Formula & Case & Functional & Remark & Result \\
\hline
gaseous Zn2(C8H18NO)2(Et)2 (C8H18NO has SMILES CC(CN(C)C)C(C)(C)[O-]) & from the crystal with space group P21/c, 2 formula units per primitive cell & rev-vdW-DF2 & - & electric dipole moment 0.16 D; harmonic frequency of the softest vibrational mode 26 cm⁻¹; ⟨Zn–O⟩ 2.008 angstrom; ⟨Zn–C⟩ 1.979 angstrom; ⟨Zn–N⟩ 2.234 angstrom \\
gaseous Hf(CH3)F3 & - & ωB97X-D3(BJ) & - & electric dipole moment 1.08 D \\
gaseous ZnCl(dmp) & name: chloro(3-dimethylaminopropyl)zinc & ωB97M-V without VV10//ωB97X-D3(BJ) & - & electric dipole moment 4.84 D \\
gaseous W(SiH3)(OH)Cl4 & - & ωB97X-D3(BJ) & a species has a lower, rearranged form & electric dipole moment 0.58 D \\
gaseous Hf(OH)3 & name: trihydroxohafnium & ωB97M-V without VV10//ωB97X-D3(BJ) & - & electric dipole moment 0.03 D \\
gaseous SbMe2(NCO) & - & PBE0-D3(BJ) & - & molecular dipole moment 3.88 D; HOMO level -7.04 eV; calculated ΔE$_{HOMO}$-LUMO 6.00 eV; zero-point correction 224.8 kJ/mol; S° at T = 298 K 396 J/(mol K); strongest IR band position (harmonic) 2334 cm⁻¹ \\
gaseous TaCl(OH)4 & - & PBE0-D3(BJ) & - & molecular dipole moment 1.09 D; HOMO level -8.28 eV; calculated ΔE$_{HOMO}$-LUMO 6.96 eV; zero-point correction 144.8 kJ/mol; S° at T = 298 K 401 J/(mol K); strongest IR band position (harmonic) 529 cm⁻¹ \\
gaseous Zr(GeH3)Cl3 & name: trichloro(germyl)zirconium & ωB97M-V without VV10//ωB97X-D3(BJ) & - & electric dipole moment 0.70 D \\
gaseous AlH(nPr) & name: hydrido(propyl)aluminium & ωB97M-V without VV10//ωB97X-D3(BJ) & - & electric dipole moment 0.91 D \\
gaseous RuH(SiH3)(cod)(CO)2 & cod: 1,5-cyclooctadiene & ωB97X-D3(BJ) & - & electric dipole moment 3.81 D \\
gaseous ZrCl3(NEtMe) & - & PBE0-D3(BJ) & - & molecular dipole moment 3.89 D; HOMO level -7.41 eV; calculated ΔE$_{HOMO}$-LUMO 5.48 eV; zero-point correction 298.7 kJ/mol; S° at T = 298 K 475 J/(mol K); strongest IR band position (harmonic) 411 cm⁻¹ \\
gaseous GeCl4(NH3) & - & PBE0-D3(BJ) & - & molecular dipole moment 5.63 D; HOMO level -8.53 eV; calculated ΔE$_{HOMO}$-LUMO 6.16 eV; zero-point correction 117.9 kJ/mol; S° at T = 298 K 404 J/(mol K); strongest IR band position (harmonic) 1209 cm⁻¹ \\